Calculated properties

formula & functional & remark & adatom–Ta bond length (shortest) at the lowest-barrier diffusion transition state [Å] & vertical distance above the clean surface's outermost atom at the saddle of the minimum-barrier hop [Å] & Bader charge at the saddle point for the most favorable hop [e] & absolute Hirshfeld spin moment of the adatom at the saddle point of the easiest hop [μ_B] \\
\hline
single Co adatom on the Ta_0.75Cr_0.25 top layer of Ta(110) & DFT (PBEsol) & functionals disagree on its spin; the added element's arrangement is assumed & 2.29 & 1.72 & -0.54 & 0.92 \\